## Sc–Hf–Zr–O–N glass (13.6 at.% Sc, 12.9 at.% Hf, 10.3 at.% Zr, 55.6 at.% O and 7.6 at.% N)
r²SCAN with HSE06's shift results
remark: a learned potential made the glass
theoretical Tauc-plot optical bandgap: 4.16 eV
n at 633 nm: 2.227

## La–Si–O–N glass (22.8 at.% La, 18.6 at.% Si, 32.8 at.% O and 25.8 at.% N)
r2SCAN meta-GGA results
remark: a learned potential made the glass
static dielectric constant: 20.2

## In–Sn–Al–Ga–O glass (13.2 at.% In, 11.3 at.% Sn, 7.5 at.% Al, 5.7 at.% Ga and 62.3 at.% O)
r2SCAN meta-GGA results
remark: a learned potential made the glass
static dielectric constant: 13.0

## GaGeSe glass (atomic ratio Ga:Ge:Se = 23:42:35)
r2SCAN meta-GGA results
remark: a learned potential made the glass
static dielectric constant: 18.3